We ran ωB97M-V//ωB97X-D3(BJ) on the gas-phase ligand exchange Mo(allyl)Cp(CO)2 + AlH(CH3)2 = MoHCp(CO)2 + Al(CH2CHCH2)(CH3)2 (remark: not checked against measurements) and found that its transition-state enthalpy at 298 K (relative to the separated reactants, singlet path, step 2 of 2) is 63.0 kJ/mol. We ran DFT-HSE06 on the Te–vacancy complex (Te_As–Va_In) in CuAu-type In0.5Ga0.5As (an ordered alloy, in its lowest form at each charge) (remark: not checked against measurements) and found that its change in formation energy at a hydrostatic volume change of -1.5% (charge -2, Fermi level at the valence band top) is -102 meV, its change in formation energy at a hydrostatic volume change of +1.5% (charge -2, Fermi level at the valence band top) is 86 meV, its change in formation energy at -2% biaxial strain in the (001) plane (charge -2, Fermi level at the valence band top) is -349 meV, its change in formation energy at +2% biaxial strain in the (001) plane (charge -2, Fermi level at the valence band top) is 200 meV, its change in formation energy at -1% strain under uniaxial stress along [100] of the tetragonal cell in the most favourable orientation (charge -2, Fermi level at the valence band top) is -162 meV and its change in formation energy at +1% strain under uniaxial stress along [100] of the tetragonal cell in the most favourable orientation (charge -2, Fermi level at the valence band top) is -6 meV. When the B–vacancy complex (B_Ga–Va_Ga) in cubic gallium arsenide (charge 0, spin 3/2, about Cs symmetry, nucleus: As with 3 Ga at 2.45 to 2.46 Å, 4.33 Å from the atom with the most spin) is calculated with r2SCAN on HSE06 geometries (remark: the ground state is unsure; rough, as it's sensitive to the k-mesh), the quadrupole coupling eQVzz/h of ⁷⁵As is 104 MHz. We ran rev-vdW-DF2 on an ordered monolayer of the amine C6H7N (R-NH2 → RNH2*, R = phenyl) on pristine RuAl(110) (3.99 molecules per nm², 2 per cell) (remark: not checked against measurements; r2SCAN+rVV10's magnetism here may be an artefact) and found that its reaction energy per molecule (from the uncoated surface and the gas, negative if favourable) is -1.15 eV, its reaction energy per area (from the uncoated surface and the gas, negative if favourable) is -4.6 eV/nm² and its work function of the uncoated surface is 4.94 eV. We ran optB88-vdW//rev-vdW-DF2 on the reaction Al(C2H5)(hfac)* → Al(hfac)* + C2H5* on Al/Cu-terminated θ-CuAl2(101) (hfac: hexafluoroacetylacetonate) (remark: the same calculation in rev-vdW-DF2 missed its lab check) and found that its activation barrier from the adsorbed reactant is 0.88 eV. When the Al–F complex (Al_Si–F_O) in zircon-type hafnium silicate (charge +1, spin 1/2, about C1 symmetry, nucleus: Hf with 8 O at 2.05 to 2.29 Å, 2.2 Å from the atom with the most spin) is calculated with r2SCAN on HSE06 geometries (remark: the isotropic part lacks core polarization), the isotropic ¹⁷⁷Hf hyperfine coupling a is -12.6 MHz and the axial ¹⁷⁷Hf hyperfine coupling b (A∥ = a + 2b) is -0.59 MHz. We ran RPBE on r2SCAN+rVV10 geometries on a shorted capacitor of polar (Pca21) Hf0.5Zr0.5O2 (001) between Si-ended CoSi2(001) electrodes (8 cation planes thick, ordered alloy, fluorite-type CoSi2 strained to fit the film, abrupt single-domain model, polarization counted from cubic fluorite, with 1/2 O removed and 1/2 N added for each outermost cation at its top interface, polarized toward the top interface) (remark: not checked against measurements; the electrode is strained by up to 5.1%) and found that its shift of the top interface's electron barrier from the stoichiometric interface's is 0.49 eV. When the P–vacancy complex (P_Si–Va_Si) in low quartz (silica) (net spin 2 μB at charge +1 and 1 μB at charge 0) is calculated with DD-r2SCAN (remark: such values missed their lab check), the relaxation energy (charge +1, from the geometry of charge 0) is 2.58 eV and the relaxation energy (charge 0, from the geometry of charge +1) is 4.80 eV. When the Al–Mg complex (Al_Zn–Mg_Zn) in B4 zinc oxide (charge +1, Cs symmetry, local vibrational mode: the 2nd highest of 9) is calculated with RPBE at r2SCAN's lattice (remark: its lab check passed, but had no case like this), the harmonic wavenumber is 696 cm-1. When vacancy-mediated migration of Cd in Ta2C (tantalum hemicarbide) (P-3m1) (on Ta's site, paired with a vacancy of Ta) is calculated with PBEsol on r2SCAN geometries (remark: not checked against measurements), the solute-vacancy binding energy (positive if they attract) is 1.13 eV. We ran DFT-r2SCAN on an O atom (bonded to 3 In and 1 Ga; 3.05 Å from the defect) at an O vacancy holding one H (charge -1; as H on metal; the missing O was bonded to 1 In and 2 Zn; nearest metals Zn at 1.8 Å, In at 1.9 Å, Zn at 1.9 Å, In at 3.1 Å and Ga at 3.5 Å) in amorphous In-Ga-Zn oxide (In:Ga:Zn = 3:1:2) (remark: not checked against measurements; a learned potential made the glass; it may ionize in a larger cell; metals trap two of the electrons, and in HSE06 such forms are almost never as stable as charge +1; without the cell's charged background, about 0.2 eV higher per unit of positive charge; with the core hole its sign may differ) and found that its initial-state O 1s binding-energy shift (relative to its element's mean in the defect-free film) is 0.69 eV and its initial-state O 1s binding-energy shift (relative to the same atom without the defect) is -0.12 eV. When a substitutional Na impurity at the Al site in wurtzite aluminum nitride (charge +1, spin 3/2, about C3v symmetry, nucleus: N with 3 Al at 1.88 to 1.91 Å and 1 Na at 2.19 Å, with the most spin, mean of 3 alike) is calculated with DFT-HSE06, the net p spin on the atom (in its PAW sphere) is 0.475 electrons. When the reaction Zr-O + H2S → Zr-SH + H-O of one molecule with one Zr-O bond in amorphous ZrO2 (at one 2.01 Å bond picked for a low transition state, with the attacked Zr bonded to 6 O, and the leaving O to 3 Zr at angles of 99° and 151° to the bond, in the product) is calculated with r2SCAN+rVV10 (remark: a learned potential made the glass; other bonds change too; the attacked bond doesn't fully break), the Bader charge of the attacked Zr is 2.63 e, the Bader charge of the leaving O is -1.35 e, the Bader charge of the molecule's S is -0.81 e and the Bader charge of the transferred H is 0.63 e. When gaseous SiHClBr (name: bromochlorosilyl radical) is calculated with G0W0@ωB97X-D3(BJ)//ωB97X-D3(BJ) (remark: not checked against measurements), the binding energy of occupied level 1 (counted from the highest, with levels of like energy grouped) is 9.1 eV, the binding energy of occupied level 2 (counted from the highest, with levels of like energy grouped) is 11.3 eV, the binding energy of occupied level 3 (counted from the highest, with levels of like energy grouped) is 11.7 eV, the binding energy of occupied level 4 (counted from the highest, with levels of like energy grouped) is 12.2 eV, the binding energy of occupied level 5 (counted from the highest, with levels of like energy grouped) is 12.8 eV and the binding energy of occupied level 6 (counted from the highest, with levels of like energy grouped) is 13.2 eV. When an O atom (bonded to 1 Ga and 3 Zn; 2.47 Å from the defect) at an O vacancy (charge 0; the missing O was bonded to 2 Ga and 1 Zn; nearest metals Zn at 1.6 Å, Ga at 1.7 Å, Ga at 2.4 Å, Ga at 3.1 Å and Ga at 3.2 Å) in amorphous Ga-Zn oxide (Ga:Zn = 2:1) is calculated with DFT-r2SCAN (remark: not checked against measurements; a learned potential made the glass; with the core hole its sign may differ), the initial-state O 1s binding-energy shift (relative to its element's mean in the defect-free film) is 0.59 eV and the initial-state O 1s binding-energy shift (relative to the same atom without the defect) is 0.45 eV. When an In atom (with a share of the trapped electrons; neighbours O at 2.18, 2.19, 2.23 and 2.24 Å; nearest metal Ga at 2.69 Å; 3.87 Å from the defect) at an O vacancy holding one H (charge -1; as H on metal; the missing O was bonded to 1 In, 1 Ga and 2 Zn; nearest metals Zn at 1.8 Å, Zn at 1.9 Å, Ga at 2.1 Å, In at 2.4 Å and In at 3.4 Å) in amorphous In-Ga-Zn oxide (In:Ga:Zn = 2:3:1) is calculated with LAK ΔSCF on r2SCAN geometries (remark: not checked against measurements; a learned potential made the glass; metals trap two of the electrons, and in HSE06 such forms are almost never as stable as charge +1; without the cell's charged background, about 0.2 eV higher per unit of positive charge), the core-level In 3d binding-energy shift (relative to its element's mean in the defect-free film) is -0.66 eV.